Computed values

oxygen interstitial near the heterointerface of an amorphous ZrO2 film on amorphous Al2O3, 5.3 Å into amorphous ZrO2 from interface 1, bonded to 1 O + 2 Zr at charge +2 and to 3 Zr at charge -2 by HISS (remark: one site in one model; the defect moves or rebonds away from this site; the same calculation in HSE06 missed its lab check) → effective U for charge state +1 0.93 eV
clean c-TaN(100) with a distorted structure, N atom (in C6H18N3Sn; bonded to 2 C and Sn) of reacted Sn(NMe2)4 (split into C6H18N3Sn (on Ta) and C2H6N (on Ta)), surface coverage 0.65 nm⁻² by r²SCAN ΔSCF on r²SCAN+rVV10 geometries (remark: not checked against measurements; the thin slab distorts; the surface is metastable, as it has a lower form; the slab is probably too thin, so it may be 0.4 eV off; other products may be lower; the hole is probably overscreened in this small cell) → vacuum-referenced N 1s binding-energy shift (using the adsorbate-free surface work function) relative to N bonded to 2 C and Sn in gaseous Sn(NMe2)4 -1.26 eV, final-state (screening) part of the N 1s shift (relative to N bonded to 2 C and Sn in gaseous Sn(NMe2)4, after adding the adsorbate-free surface's work function) -1.52 eV
polar orthorhombic (Pca2_1) HfO2, Mg on 3.12% of cation sites, compensating O vacancies on 1.56% of O sites, uncompensated O vacancies on 3.12% of O sites, 0 GPa, Hf31MgO61 quasirandom supercell, single configuration by DFT (LDA) (remark: not checked against measurements) → VRH bulk modulus 223 GPa, Hill-averaged shear modulus 108 GPa
solid Os(C9H5F3N3)2(CO)2 (C9H5F3N3 has SMILES FC(F)(F)c1cc(-c2ccccn2)[n-]n1), molecular crystal, space group P2/c, 4 formula units per primitive cell, an ordered model of a disordered crystal by PBE0-D4//rev-vdW-DF2 (remark: the same calculation in rev-vdW-DF2 missed its lab check on differences between like compounds) → energy of sublimation in the static-lattice approximation 157.9 kJ/mol, enthalpy of sublimation at 298 K 153.1 kJ/mol, D4 term of the sublimation energy excluding zero-point and thermal effects 153.6 kJ/mol
3C-SiC (space group F-43m), Cr on Si's site, 3C polytype, charge +1, spin 1/2, about D2d symmetry, nucleus: Si with 4 C at 1.88 to 1.90 Å, 3.1 Å from the atom with the most spin, mean of 8 alike by DFT-HSE06 (remark: the isotropic part lacks core polarization) → smallest-magnitude principal value of the ²⁹Si hyperfine tensor -21.7 MHz, ²⁹Si hyperfine parameter A2 (principal values ordered by magnitude) -22.1 MHz, largest-magnitude principal value of the ²⁹Si hyperfine tensor -27.1 MHz
conversion of 5 gaseous Ti(N(CH3)2)4 and 6 gaseous SiH3Cl into solid Ti5Si3, 3 gaseous SiH2Cl2, 20 gaseous CH3NCH2 and 16 gaseous H2 by r²SCAN+rVV10//rev-vdW-DF2 (remark: this method missed its lab check, putting depositions too far uphill) → reaction energy without zero-point or thermal corrections 28.97 eV, ΔrG at 200 °C, pi = 1 bar for every gas 7.25 eV, ΔrG at 300 °C, pi = 1 bar for every gas 3.46 eV, ΔrG at 400 °C, pi = 1 bar for every gas -0.36 eV
a single Sn adatom on Cu(110) by RPBE (remark: the same calculation in r2SCAN+rVV10 missed its lab check on barriers) → adatom migration barrier for hopping in the most favorable direction 0.227 eV, hopping diffusion barrier E_hop along the next-easiest direction after the easiest 1.070 eV, energy barrier for the exchange mechanism with a surface atom 0.292 eV
first transition state for cleavage of the In–N bond in the InN cluster model In(OH)F(H2O)-NHIn(OH)2(H2O) by HF2⁻ in aqueous solution, 3 further explicit waters, etchant at 1 mol/L, a path on which the metal first binds the new group; at this point: In-F forms and In-O breaks by ωB97M-V/SMD//B3LYP-D4 → In-N Wiberg bond order (bond to the leaving group) 0.46, IAO net charge q(In) of the central atom 1.54 e, IAO charge on the leaving N -1.00 e, Wiberg bond index of the forming In–F bond 0.16
vapor-phase conversion of Pt(PF3)3 and N2O to PtO(PF3)3 and N2 via oxygen transfer by ωB97X-D3(BJ) → relative entropy of the step-1-of-2 transition state with respect to the separated reactants at 298 K and 1 bar, triplet pathway -126.0 J/(mol K), ΔZPE‡ (triplet path, step 1 of 2, relative to separated reactants) -3.2 kJ/mol
aluminum nitride (AlN), complex of a B-for-Al substitution and a vacant Al site, charge -1, spin 1, about C1 symmetry, nucleus: Al with 4 N at 1.87 to 1.93 Å, 4.55 Å from the atom with the most spin by r²SCAN on HSE06 geometries → e²qQ/h of ²⁷Al 5.92 MHz, site spin magnetisation (Voronoi-cell integration) -0.005 electrons
Ru2Al3 (space group I4/mmm, #139), substrate-free layer, 0.22 nm thick, parallel to the (110) plane, conduction along [1-10] at 300 K, thickness of 1 atomic plane by PBEsol on rescaled r²SCAN geometries (remark: not checked against measurements) → ballistic electrical conductance per unit transverse length 3.89 G₀/nm, specific ballistic conductance Gb/A 1.39 ×10¹⁵ S/m², (G_bal/A)/(G_bal/A)_bulk 2.68, σ/σ_bulk (same constant τ) 2.99, ballistic conductance fraction max(G↑, G↓)/(G↑ + G↓) 50 %
gallium antimonide (GaSb), complex of a Ga-on-Sb antisite and a Ga-on-Sb antisite, lowest formation energy configuration for each q by DFT-HSE06 (remark: not checked against measurements) → algebraically smallest eigenvalue of Pij, the elastic dipole tensor, in the -2 charge state with EF at the valence-band edge (positive if the crystal expands) -9.7 eV, middle eigenvalue of the elastic dipole tensor, charge state -2, EF at the valence band maximum (positive for lattice expansion) -0.8 eV, largest principal value of the elastic dipole tensor in charge state -2 with the Fermi level at the VBM (positive for lattice expansion) -0.5 eV
amorphous oxide with a metal composition of In:Ga:Zn = 1:1:4, In atom (bonded to 4 O; 3.51 Å from the defect) at an O vacancy (charge 0; the missing O was bonded to 1 In, 1 Ga and 2 Zn; nearest metals Ga at 1.6 Å, Zn at 1.7 Å, In at 2.1 Å, Zn at 2.6 Å and Ga at 3.3 Å) by DFT-r2SCAN (remark: such values missed their lab check, which had only other elements; a learned potential made the glass) → ¹¹⁵In NMR quadrupolar coupling parameter C_Q -188 MHz, electric field gradient asymmetry parameter 0.67
(111) surface of aluminum, initially bare, with 14.5 fluorine atoms added per square nanometer, recoil ejection of AlF from the surface, kick along the outward normal to the group AlF as a whole, which has 1 Al-Al and 4 Al-F bonds to the surface and whose Al lies 1.46 Å below the highest atom, 0.83 nm² cell at 0 K, one trajectory after a recoil of 8.315 eV, the departing fragment being the kicked atoms with any ligands that hung on them, less any that have broken away by r²SCAN molecular dynamics → peak retarding force on the leaving fragment 5.91 eV/Å, vertical rise of the escaping fragment at the force maximum 0.75 Å
bilayer of BiTeBr (Te-Bi-Br from the bottom) in AbC BcA stacking, stacking sequence read from the bottom up, capital letters denote anions by DFT (LDA) (remark: not checked against measurements) → total energy relative to the AbC AbC-stacked bilayer 14.33 meV per unit cell, interlayer gap Δz between the interfacial atomic planes 2.968 Å, electrostatic potential offset between vacuum plateaus (top minus bottom) -1339.0 mV, interlayer C-mode frequency (rigid-layer approximation) 11.8 cm^-1, rigid-layer LBM frequency 24.3 cm^-1
purple plague (AuAl2) (space group Fm-3m, #225), Ar at an interstitial site, other low-energy position, Ar in place of a host Al pushed off-site, Ar neighbors Au ×4 and Al ×7, Ar offset 0.39 Å from the nearest regular Al lattice site by PBEsol on rescaled r²SCAN geometries (remark: not checked against measurements) → ZPE-uncorrected site energy measured from the r2SCAN-preferred argon site (coordination of 8 Al and 6 Au) 0.45 eV
bulk solid phase of FeCl2 (space group C2/m), etch reaction FeCl2(s) + 2 pyridine(g) → FeCl2(py)2(g) (py = pyridine) by HSE06-D3(BJ)//r²SCAN+rVV10 (remark: only r2SCAN+rVV10 has a lab check's verdict) → overall reaction energy per removed atom -0.16 eV
bare bixbyite In2O3(111), ligand transfer O* + SOF2 → O-SOF* + F*, which hands F to a top In atom (originally bonded to 5 O), 1.78 nm² cell by transition-state theory on rev-vdW-DF2//r²SCAN+rVV10 (remark: not checked against measurements; a higher saddle may lie on the way) → base-10 logarithm of the forward rate per unoccupied site in s⁻¹, from the gas at 1 Torr, 150 °C -1.6, base-10 logarithm of the forward rate per unoccupied site in s⁻¹, from the gas at 1 Torr, 250 °C -1.2, base-10 logarithm of the forward rate per unoccupied site in s⁻¹, from the gas at 1 Torr, 350 °C -0.8
amorphous In-Ga-Zn oxide (In:Ga:Zn = 5:1:6), nearest metal to an H on metal at interstitial H (charge -1) by r²SCAN ΔSCF (remark: not checked against measurements; a learned potential made the glass; without the cell's charged background, about 0.2 eV higher per unit of positive charge; some sites include a lasting rearrangement of the glass; most sites probably have a lower form) → In 3d binding energy minus its mean value in the defect-free film (averaged over 9 In sites) -0.14 eV, lower end of the range of In 3d binding-energy shifts ΔEb at 9 In sites (zero at the In mean of the film without defects) -0.53 eV, In 3d BE shift vs. the defect-free film's In mean (highest of 9 sites occupied by In) 0.16 eV, Zn 2p binding energy minus its mean value in the defect-free film (averaged over 18 Zn sites) 0.12 eV, lower end of the range of Zn 2p binding-energy shifts ΔEb at 18 Zn sites (zero at the Zn mean of the film without defects) -0.30 eV, Zn 2p BE shift vs. the defect-free film's Zn mean (highest of 18 sites occupied by Zn) 0.74 eV
Al3Hf (space group I4/mmm, #139), substrate-free layer, 0.94 nm thick, parallel to the (112) plane, D022 structure, 4 atomic planes, 300 K, transport direction [11-1] by PBEsol + non-self-consistent spin-orbit coupling on rescaled r²SCAN geometries (remark: not checked against measurements) → ballistic electrical conductance per unit transverse length 4.89 G₀/nm, specific ballistic conductance Gb/A 0.404 ×10¹⁵ S/m², (G_bal/A)/(G_bal/A)_bulk 0.843, σ/σ_bulk (same constant τ) 0.470
3C-SiC (F-43m) with Se on 3.12% of the C sites (1.5×10²¹ cm⁻³), periodic array of neutral dopants, at the undoped r2SCAN lattice, no spin-orbit coupling by LAK on r²SCAN geometries (remark: not checked against measurements) → Fermi level position above the CBM (pristine host, same electron density, compensating jellium) 0.952 eV
atomic C adsorbed on Al/Ru-terminated RuAl(110) by RPBE//rev-vdW-DF2 (remark: the same calculation in rev-vdW-DF2 missed its lab check) → formation energy relative to CH4(g) and H2(g) 1.55 eV
tetragonal (P42/nmc) HfO2 with La on 3.12% of the cation sites and V on 3.12% of the cation sites, stress-free, one quasi-random Hf30LaVO64 cell by r²SCAN+rVV10 (remark: this method missed its lab check; the tetragonal cell is distorted, and is tetragonal only on average; linear only in small fields) → ⟨ε^S⟩, static relative permittivity 35.1, lowest principal static dielectric constant at constant strain 19.5, median principal value of the static relative permittivity tensor, constant strain 35.4, largest principal static dielectric constant at fixed strain 50.6
reaction TiCp2(NH)* + H* → TiCp(NH)* + CpH* on N/Ti-terminated TiN(100) by RPBE//rev-vdW-DF2 (remark: this method puts whole depositions too far uphill) → energy change of the surface reaction, each species adsorbed on its own 0.00 eV